PET-OMat-S (machine-learned potential) predicts that Nb₂Mo₃Si₁₀ (Fmmm) has a shear modulus (Hill average) of 137.3 GPa, a Young's modulus (Hill average) of 330.5 GPa, a Poisson's ratio (Hill average) of 0.204, a longitudinal speed of sound in a polycrystal of 7.882 km/s, a transverse speed of sound in a polycrystal of 4.808 km/s and an elastic Debye temperature of 654.9 K.